- Np2YTl3Se6 [#12]: r2SCAN+rVV10 opposite-spin valence band edge below the VBM 0.68 eV, spin splitting between the conduction band edges 0.30 eV
- Mg2K3Br7 [#65]: r2SCAN+rVV10 distance between the nearest magnesium and bromine atoms 2.59 angstrom, distance between the nearest potassium and bromine atoms 3.43 angstrom
- Zr3FeCu2S8 [#166]: r2SCAN shifted to the HSE06 gap refractive index at 589 nm (E ⊥ c) 3.27, refractive index along the c axis at 589 nm 2.99
- Rb2AsP2 [#69]: r2SCAN+rVV10 distance between nearest phosphorus atoms 2.15 angstrom, distance between the nearest arsenic and phosphorus atoms 2.28 angstrom, distance between the nearest rubidium and phosphorus atoms 3.50 angstrom
- SnRhZr [#190]: DFT (r2SCAN) tin 5p occupation number per atom 2.9, barycentre of the filled part of the Sn 5p band referenced to the Fermi energy -3.42 eV
- Pu2NpNa3Se6 [#12]: r2SCAN+rVV10 selenium 4p occupation number per atom 4.7, mean energy of the filled selenium 4p states measured from the valence band edge -2.86 eV
- Al2PbSiO6 [#15]: DFT (r2SCAN) average Pb Bader charge 1.47 e, average Al Bader charge 2.57 e, average Si Bader charge 3.33 e, average O Bader charge -1.66 e
- CoCrVSi [#216]: DFT (r2SCAN) g(EF) 0.026 per eV per atom
- In5Sb [#38]: DFT (r2SCAN) maximum ρλ over the transport axes 18.3 ×10⁻¹⁶ Ω m²
- Ru2SrBaSi2 [#99]: r2SCAN+rVV10 barium electric field gradient (Vzz) -7.41 ×10²¹ V/m², electric field gradient asymmetry η at the barium nucleus 0.00, absolute value of the nuclear quadrupole coupling constant of barium 42.3 MHz, highest-frequency Ba NQR line 21.2 MHz, strontium electric field gradient (Vzz) -2.75 ×10²¹ V/m², electric field gradient asymmetry η at the strontium nucleus 0.00
- CuPd2Hf3 [#123]: DFT (r2SCAN) V/N 18 Å3/atom
- Ir2GeAs [#26]: DFT (r2SCAN) σ_abs/V for a small spherical nanoparticle in water at λ = 400–700 nm 8.9 μm²/μm³, σ_abs/V for a small spherical nanoparticle in water at λ = 700–1350 nm 3.0 μm²/μm³
- HfTl2Te3O12 [#166]: DFT (r2SCAN) thallium 6s occupation number per atom 1.9, mean energy of the filled thallium 6s states measured from the valence band edge -2.45 eV, thallium 6p occupation number per atom 0.4, mean energy of the filled thallium 6p states measured from the valence band edge -2.44 eV, hafnium 5d occupation number per atom 1.7, mean energy of the filled hafnium 5d states measured from the valence band edge -3.16 eV
- Y5La4 [#139]: DFT (r2SCAN) elastic shear modulus 21.5 GPa, E 52.2 GPa, ν 0.22, crystal density 5.14 g/cm^3, bulk modulus under hydrostatic loading 30.5 GPa, universal anisotropy index (5G_V/GR + KV/KR − 6) 1.4
- SnAu6Mg2 [#12]: DFT (r2SCAN) calculated bandgap 0.0 eV
- Zr2HfMg3N6 [#12]: hybrid DFT (HSE06) calculated Eg (direct) 2.41 eV, calculated Eg^SOC 2.04 eV, calculated direct band gap with SOC 2.40 eV
- Ir4RuTi5 [#123]: DFT (r2SCAN) average Ti Bader charge 1.53 e, average Ru Bader charge -1.32 e, average Ir Bader charge -1.58 e
- Cu2RhTa [#119]: DFT (r2SCAN) imaginary part of the interband dielectric function at 3 eV 19, imaginary part of the interband dielectric function at 5 eV 11
- CaRe3(OH)3S4·3H2O [P-3]: r2SCAN+rVV10 bulk modulus divided by modulus of rigidity 2.54, longitudinal sound velocity vL 3.62 km/s, S-wave velocity VS 1.84 km/s, average sound velocity 2.06 km/s, θD 268 K, κ_min 0.78 W/m-K
- Co3Ni3Te2O16 [#8]: r2SCAN+U formation enthalpy -1.0 eV per atom
- Pd2RhS4 [Imma]: DFT (r2SCAN) imaginary part of the interband dielectric function at 3 eV 12, imaginary part of the interband dielectric function at 5 eV 3.2
- ZnNaCsS2 [#15]: r2SCAN + SOC valence-band spin splitting 0.00 meV, valence-band spin-splitting constant 0.00 eV Å, spin splitting ΔCB 0.00 meV, conduction-band spin-splitting coefficient α 0.00 eV Å
- ordered In0.5Al0.5 [#11]: DFT (r2SCAN) absolute value of the nuclear quadrupole coupling constant of aluminum 0.708 MHz, highest-frequency Al NQR line 0.188 MHz
- V4MnS8 [#194]: DFT (r2SCAN) largest sphere-integrated spin magnetic moment 4.11 μ_B, min E(other magnetic orders) − min E(altermagnetic orders) -19 meV per magnetic atom
- BaSr2PbCl8 [Pmmm]: r2SCAN+rVV10 shifted to the HSE06 gap RI (long-wavelength limit) 1.81, ion-clamped dielectric constant 3.28, index of refraction n for 589 nm light 1.85, Δn (long-wavelength limit) 0.007, Δn at 589 nm 0.008, Abbe value 33
- InAuRb2I6 [#1]: r2SCAN+rVV10 formation energy relative to the convex hull 47 meV per atom, cohesive energy of the solid 2.61 eV per atom, crystal density 4.73 g/cm^3, formation energy per atom including spin-orbit coupling -0.905 eV per atom
- Ca7Sr2 [#189]: DFT (r2SCAN) maximum ρλ over the transport axes 26.0 ×10⁻¹⁶ Ω m², current spin polarization 4 %
- C26H24N2O6 [#2]: r2SCAN+rVV10 elastic modulus c45 1.9 GPa, elastic modulus c46 0.5 GPa, elastic modulus c56 0.1 GPa
- YLaSbTe [#160]: r2SCAN+rVV10 imaginary part of the interband dielectric function at 0.5 eV 2.9, imaginary part of the interband dielectric function at 0.75 eV 1.1, imaginary part of the interband dielectric function at 1 eV 0.54, imaginary part of the interband dielectric function at 1.25 eV 0.55, imaginary part of the interband dielectric function at 1.5 eV 1.1, imaginary part of the interband dielectric function at 2 eV 4.5
- TlCsGeSeS2 [#12]: r2SCAN+rVV10 distance between the nearest germanium and sulfur atoms 2.18 angstrom, distance between the nearest germanium and selenium atoms 2.30 angstrom, distance between the nearest thallium and sulfur atoms 2.96 angstrom, distance between the nearest cesium and sulfur atoms 3.53 angstrom
- GaZnAgF6 [#163]: DFT (r2SCAN) elastic modulus c11 117 GPa, elastic modulus c12 72.8 GPa, elastic modulus c13 41.6 GPa, elastic modulus c33 49.6 GPa, elastic modulus c44 14.7 GPa, elastic modulus c15 6.6 GPa
- In4PdIrSc2 [#38]: DFT (r2SCAN) unscreened Drude plasma energy 3.81 eV, lowest of the three principal unscreened plasma energies 3.33 eV, energy of the lowest plasmon mode 12.66 eV, LSPR quality factor −ε′/ε″ (λ = 633 nm) 0.09, solar absorptivity of the opaque material 43 %, T_lum (film thickness 10 nm) 26 %